Computed values

ZrCu3Ga (P21/m) by DFT (r2SCAN) -> absorption of a small sphere in water (400 to 700 nm) 16 μm²/μm³, absorption of a small sphere in water (700 to 1350 nm) 4.9 μm²/μm³
monoclinic Ta6C5 (C2/m) by DFT (r2SCAN) -> energy of formation -0.72 eV/atom
tetragonal Ca2FeO4 (I4/mmm) by r2SCAN+U -> magnetisation 0.56 T, spin polarisation at Fermi level 100 %
trigonal BiPoCl (P3m1) by r2SCAN+rVV10 -> band centre from the valence band top (filled shells, Cl 3p) -2.92 eV
monoclinic CaAu2Sb2 (P21/m) by r2SCAN+rVV10 -> mean Bader charge (Ca) 1.47 e, mean Bader charge (Au) -0.72 e, mean Bader charge (Sb) -0.02 e
hexagonal Ag2InGa2 (P63/mmc) by DFT (r2SCAN) -> electrons per atom (filled shells, Ag 4d) 9.7, band centre from the Fermi level (filled shells, Ag 4d) -5.52 eV, electrons per atom (filled shells, In 5s) 1.4, band centre from the Fermi level (filled shells, In 5s) -5.23 eV, electrons per atom (filled shells, In 5p) 2.0, band centre from the Fermi level (filled shells, In 5p) -3.06 eV
orthorhombic InSn2Bi (Pmmn) by r2SCAN+rVV10 -> quadrupole coupling size (Bi) 371 MHz, highest NQR line (Bi) 60.7 MHz
cubic K6NiCl8 (Fm-3m) by r2SCAN+U+rVV10 -> site moments (Ni) 1.72 μB